[transition-state theory on optB88-vdW//r2SCAN+rVV10] amorphous SiO2 with 4.1 OH per nm², reaction O-H* + APTES → O-Si(OEt)2(C3H8N)* + EtOH (APTES = (3-aminopropyl)triethoxysilane), 1.45 nm² cell, gas at 10 Pa (remark: r2SCAN+rVV10 missed its lab check on sticking probabilities; a lower path may exist; one patch of a glass that a learned potential made; the slab has a lower form; with estimated vibrations): Arrhenius Ea of the reaction from the adsorbed state at 250 °C = 1.25 eV, log10 of the forward rate constant from the adsorbed state (s⁻¹) at 250 °C = 0.8, decadic logarithm of the reverse reaction rate constant, k in s⁻¹, at 250 °C = 6.4, log10 of the fraction of impinging molecules that react at 250 °C = -2.2